C14H12N2S4 (P-1) (at 2 GPa) was studied in MACE-MPA-0+D3(BJ) (machine-learned potential), where its V/N equals 10.4 Å³/atom. HfO2 (P4_2/nmc) (+0.8% [110] uniaxial strain) was studied in r2SCAN meta-GGA (remark: doubtful: the result may have an error that comes from the set-up or the analysis), where its conduction-band effective mass equals 0.86 m₀. Experiment gives CdGeAs2 (I-42d) a band gap of 0.53 eV. Within HSE06 hybrid DFT, chalcopyrite CdGeAs2 is found to have a calculated lowest direct bandgap of 0.477 eV. ordered Na0.25Li0.75TaO3 (Im-3) was studied in SevenNet-l3i5 (machine-learned potential), where its bulk modulus equals 129 GPa.